First-principles data

- P63mc InN containing 2.0×10²¹ cm⁻³ of C_In substitutional defects (6.25% of In sites), neutral dopants repeated periodically, r2SCAN lattice constants of the undoped host, site symmetry m (Cs), SOC neglected: TASK on r2SCAN geometries (remark: not checked against measurements; the host is distorted throughout the cell) shift of the lowest VBM sublevel (doped − undoped) -0.106 eV, share of the valence-band-edge spectral weight in the lowest split level 14 %, ΔE on doping of the 2nd-lowest split VBM level 0.028 eV, VBM spectral weight (second split component from the bottom) 43 %
- Zr-substituted 2H-WSe₂ (P63/mmc, 4.17% of W replaced, N_Zr = 6.7×10²⁰ cm⁻³), bulk layered compound, periodic impurities in the neutral charge state, lattice vectors from r2SCAN+rVV10 before doping, SOC off: TASK on r2SCAN+rVV10 geometries (remark: not checked against measurements; its carriers are neither clearly free nor bound; the valence band edge is ill-defined) shift of the lowest VBM sublevel (doped − undoped) -0.549 eV, share of the valence-band-edge spectral weight in the lowest split level 14 %, ΔE on doping of the 2nd-lowest split VBM level 0.152 eV, VBM spectral weight (second split component from the bottom) 84 %
- cubic SrTiO3 (Pm-3m) with Si on 3.7% of the Ti sites (6.2×10²⁰ cm⁻³), periodic array of neutral dopants, at the undoped r2SCAN lattice, no spin-orbit coupling: TASK on r2SCAN geometries (remark: not checked against measurements) shift of the lowest VBM sublevel (doped − undoped) -0.016 eV, share of the valence-band-edge spectral weight in the lowest split level 37 %, ΔE on doping of the 2nd-lowest split VBM level 0.080 eV, VBM spectral weight (second split component from the bottom) 61 %
- Hf-substituted 2H-MoSe₂ (P63/mmc, 4.17% of Mo replaced, N_Hf = 6.7×10²⁰ cm⁻³), bulk layered compound, periodic impurities in the neutral charge state, lattice vectors from r2SCAN+rVV10 before doping, SOC off: HSE06 on r2SCAN+rVV10 geometries (remark: not checked against measurements; its carriers are neither clearly free nor bound; the valence band edge is ill-defined) shift of the lowest VBM sublevel (doped − undoped) -0.513 eV, share of the valence-band-edge spectral weight in the lowest split level 17 %, ΔE on doping of the 2nd-lowest split VBM level 0.213 eV, VBM spectral weight (second split component from the bottom) 80 %
- Si-substituted 2H-MoS₂ (P63/mmc, 2.08% of S replaced, N_Si = 7.7×10²⁰ cm⁻³), bulk layered compound, periodic impurities in the neutral charge state, lattice vectors from r2SCAN+rVV10 before doping, SOC off: r2SCAN on r2SCAN+rVV10 geometries (remark: not checked against measurements; the valence band edge is ill-defined) shift of the lowest VBM sublevel (doped − undoped) -0.203 eV, share of the valence-band-edge spectral weight in the lowest split level 52 %, ΔE on doping of the 2nd-lowest split VBM level 0.368 eV, VBM spectral weight (second split component from the bottom) 46 %
- MgZnO₂ in space group Pmc2₁ with 3.12% In substitution on the Zn sublattice, 6.6×10²⁰ cm⁻³, atomically ordered alloy, neutral dopants on a regular lattice, r2SCAN cell of the dopant-free crystal, SOC off: r2SCAN meta-GGA (remark: not checked against measurements) shift of the lowest VBM sublevel (doped − undoped) -0.067 eV, share of the valence-band-edge spectral weight in the lowest split level 32 %, ΔE on doping of the 2nd-lowest split VBM level 0.014 eV, VBM spectral weight (second split component from the bottom) 62 %
- 4H-SiC:Mn (P63mc, [Mn] = 3.0×10²¹ cm⁻³, 6.25% of Si sites), charge-neutral periodic doping, quasicubic site bonded to 4 carbon atoms, cell fixed to the undoped r2SCAN lattice, dopant site symmetry 3m, no spin-orbit interaction: LAK on r2SCAN geometries (remark: not checked against measurements; another form is close in energy, and other methods may prefer it) doping-induced shift of the lowest level of the split valence band edge (majority spin) -0.178 eV, weight of the valence band maximum (VBM) state in its lowest split level, majority spin 75 %, shift of the second-lowest majority-spin VBM-derived level upon doping 2.099 eV, spectral weight of the second-lowest VBM-derived level (majority spin) 11 %
- 7.6×10²⁰ cm⁻³ Cd-doped SiC (polytype 3C, F-43m, Si-site dopant fraction 1.56%), periodic charge-neutral doping, pristine r2SCAN lattice constants, SOC not included: LAK on r2SCAN geometries (remark: not checked against measurements; the valence band edge is ill-defined) doping-induced shift of the lowest level of the split valence band edge (majority spin) -0.149 eV, weight of the valence band maximum (VBM) state in its lowest split level, majority spin 67 %, shift of the second-lowest majority-spin VBM-derived level upon doping 0.318 eV, spectral weight of the second-lowest VBM-derived level (majority spin) 30 %
- wurtzite CdS (P63mc) with Br on 1.39% of the S sites (2.8×10²⁰ cm⁻³), periodic array of neutral dopants, at the undoped r2SCAN+rVV10 lattice, no spin-orbit coupling: LAK on r2SCAN geometries (remark: not checked against measurements) shift of the lowest VBM sublevel (doped − undoped) -0.244 eV, share of the valence-band-edge spectral weight in the lowest split level 9 %, ΔE on doping of the 2nd-lowest split VBM level 0.003 eV, VBM spectral weight (second split component from the bottom) 90 %
- P63mc GaN containing 2.7×10²¹ cm⁻³ of Sb_N substitutional defects (6.25% of N sites), periodic charge-neutral doping, pristine r2SCAN lattice constants, SOC not included: r2SCAN meta-GGA (remark: not checked against measurements; the valence band edge is ill-defined) shift of the lowest VBM sublevel (doped − undoped) -0.208 eV, share of the valence-band-edge spectral weight in the lowest split level 65 %, ΔE on doping of the 2nd-lowest split VBM level 2.125 eV, VBM spectral weight (second split component from the bottom) 18 %
- 4H-SiC (P63mc) with Be on 1.56% of the Si sites (7.6×10²⁰ cm⁻³), periodic array of neutral dopants, site beside 4 C (hexagonal), at the undoped r2SCAN lattice, site symmetry 3m, no spin-orbit coupling: HSE06 on r2SCAN geometries (remark: not checked against measurements; another form is close in energy, and other methods may prefer it; its carriers are neither clearly free nor bound; the valence band edge is ill-defined) doping-induced shift of the lowest level of the split valence band edge (minority spin) -0.112 eV, host VBM character of the lowest VBM-derived minority-spin level 67 %, doping-induced shift of the second-lowest level of the split valence band edge (minority spin) 0.722 eV, host VBM character of the second-lowest VBM-derived minority-spin level 31 %
- Ta_Ti-doped cubic SrTiO₃ (Pm-3m) at 6.25% Ti-site occupancy (1.0×10^21 cm^-3), periodic charge-neutral doping, pristine r2SCAN lattice constants, SOC not included: LAK on r2SCAN geometries (remark: not checked against measurements; forms that distort the whole host were lower) shift of the lowest VBM sublevel (doped − undoped) -0.181 eV, share of the valence-band-edge spectral weight in the lowest split level 12 %, ΔE on doping of the 2nd-lowest split VBM level -0.061 eV, VBM spectral weight (second split component from the bottom) 88 %
- 3C-SiC (F-43m) with Pb on 3.12% of the C sites (1.5×10²¹ cm⁻³), periodic array of neutral dopants, at the undoped r2SCAN lattice, no spin-orbit coupling: r2SCAN meta-GGA (remark: not checked against measurements; the valence band edge is ill-defined) shift of the lowest VBM sublevel (doped − undoped) -0.318 eV, share of the valence-band-edge spectral weight in the lowest split level 74 %, ΔE on doping of the 2nd-lowest split VBM level 1.208 eV, VBM spectral weight (second split component from the bottom) 21 %
- ZnO (P63mc) with Mn on 1.39% of the Zn sites (5.9×10²⁰ cm⁻³), periodic array of neutral dopants, at the undoped r2SCAN lattice, no spin-orbit coupling: LAK on r2SCAN geometries (remark: not checked against measurements) doping-induced shift of the lowest level of the split valence band edge (majority spin) -0.036 eV, weight of the valence band maximum (VBM) state in its lowest split level, majority spin 86 %, shift of the second-lowest majority-spin VBM-derived level upon doping 0.821 eV, spectral weight of the second-lowest VBM-derived level (majority spin) 9 %
- Cd-doped GaP (F-43m, 6.25% of Ga sites substituted, 1.5×10²¹ cm⁻³), periodic charge-neutral doping, pristine r2SCAN lattice constants, SOC not included: r2SCAN meta-GGA (remark: not checked against measurements) shift of the lowest VBM sublevel (doped − undoped) -0.803 eV, share of the valence-band-edge spectral weight in the lowest split level 8 %, ΔE on doping of the 2nd-lowest split VBM level 0.194 eV, VBM spectral weight (second split component from the bottom) 90 %
- P-substituted 2H-MoSe₂ (P63/mmc, 1% of Se replaced, N_P = 3.2×10²⁰ cm⁻³), bulk layered compound, periodic impurities in the neutral charge state, lattice vectors from r2SCAN+rVV10 before doping, SOC off: LAK on r2SCAN+rVV10 geometries (remark: not checked against measurements) doping-induced shift of the lowest level of the split valence band edge (minority spin) -0.378 eV, host VBM character of the lowest VBM-derived minority-spin level 9 %, doping-induced shift of the second-lowest level of the split valence band edge (minority spin) 0.076 eV, host VBM character of the second-lowest VBM-derived minority-spin level 90 %